Computed values

Formula  Case  Functional  Remark  Quadrupole coupling C_Q of ¹⁷O [MHz]
amorphous InGaZnO4 (cooled at 3 K/ps)  O atom (bonded to 1 In, 1 Ga and 2 Zn at 1.85 to 2.21 Å), defect-free, quenched sample 1  LAK on r²SCAN geometries  such values missed their lab check; a learned potential made the glass  3.10